Task: estimate the LDA result for oxygen replacing nitrogen in Zr2AlN (P63/mmc) (25% O).
Answer: D(E) averaged from about 0.4 eV below to about 0.4 eV above E_F 0.428 states/eV per atom

Q: What does PBEsol give for a (11-20)-oriented wurtzite MgTe surface (P63mc) (16.0 Å film)?
A: The conduction band minimum below the vacuum level is 3.33 eV.

Q: What does PET-OMat-S (machine-learned potential) give for a (110)-oriented GaAs surface (8.2 Å film)?
A: The E_surf is 0.55 J/m2.
As measured, it has a surface energy of 0.87 J/m² ((110) face, fracture energy, fracture experiments).

Task: estimate the PBE result for the (0001) surface of Zr3N2 (R-3c) (5.2 Å film).
Answer: work function 4.44 eV

Task: estimate the PBEsol result for a (100)-oriented CsAuO surface (Cmcm) (11.6 Å film).
Answer: conduction band minimum below the vacuum level 1.59 eV

Q: What does PBE0@PBE give for a (001)-oriented tetragonal SnF2 surface (8.2 Å film)?
A: The calculated E_g is 5.29 eV.

Q: What does PBE give for arsenic replacing sulfur (site 3 of 3) in a sheet of Hf4ZrS10 (5% As) (remark: doubtful)?
A: The M_tot per cell is 0.333 μB and the maximum local spin moment is 0.162 μB.

Q: What does PBEsol give for a (010)-oriented PtNiSi2 surface (Pmc21) (5.9 Å film)?
A: The work function is 4.64 eV.

Task: estimate the PET-OMat-S (machine-learned potential) result for In2PAs (P3m1).
Answer: volume per atom 28.0 Å³/atom

Q: What does WC give for the (11-20) surface of HgMg3S3Se (P3m1) (8.3 Å film)?
A: The conduction band minimum below the vacuum level is 3.73 eV.

Task: estimate the r2SCAN result for tungsten replacing hafnium in HfTi4N5 (R-3m) (1 in 4).
Answer: D(E) averaged from about 0.4 eV below to about 0.4 eV above E_F 0.389 states/eV per atom

Q: What does PET-OMat-S (machine-learned potential) give for Zn3WN4 (Pmn21)?
A: The enthalpy of formation is -0.30 eV/atom.

Task: estimate the r2SCAN result for a neutral mercury vacancy defect in laffittite (AgHgAsS3) (36-atom cell).
Answer: mean radial displacement of the defect's first coordination shell (positive outward) 0.099 Å and displacement d_max of the most displaced host atom 0.612 Å

Q: What does PET-OMat-S (machine-learned potential) give for a (100)-oriented Zn6TeS2Se3 surface (C2) (11.9 Å film)?
A: The E_surf is 0.35 J/m2.

Q: What does r2SCAN give for NbLi (Pm-3m)?
A: The volume per atom is 15.2 Å³/atom.

Task: estimate the GLLB-SC result for an atomically thin sheet of MoSeTe (P3m1) (2 layers).
Answer: calculated E_g 0.99 eV

Task: estimate the rev-vdW-DF2 result for AlSb (R-3m).
Answer: D(E) averaged from about 0.2 eV below to about 0.2 eV above E_F 0.456 states/eV per atom and mean Fermi speed 10.55 10⁵ m/s

Task: estimate the PBEsol result for a neutral O interstitial in Se (P3121) (27-atom cell, from the pure elements).
Answer: defect formation energy -0.05 eV

Q: What does SevenNet-0 (machine-learned potential) give for a neutral nitrogen vacancy defect (next to 3 Hf and 1 Zr) in a sheet of HfZrN2Cl2 (24-atom cell, from the pure elements)?
A: The defect formation energy is 3.70 eV.

Task: estimate the r2SCAN result for a (001)-oriented NiCoB2 surface (P21/m) (16.0 Å film).
Answer: work function 4.59 eV

Task: estimate the PBEsol result for InAl3O6 (R3).
Answer: a 4.963 Å and lattice parameter c 13.32 Å

Task: estimate the PBEsol result for a (110)-oriented HfTiSi4 surface (F222) (4.2 Å film).
Answer: E_surf 2.14 J/m2

Q: What does HSEsol give for the (11-20) surface of SrGeTeS6 (P312) (9.5 Å film) (remark: doubtful: the cells may differ in a second way, such as a distortion that only some of them made, so their differences needn't come from the stated change)?
A: The calculated E_g is 0.00 eV.

Q: What does PBE give for the (110) surface of TiNbRu2 (P4/mmm) (8.7 Å film)?
A: The calculated E_g is 0.00 eV.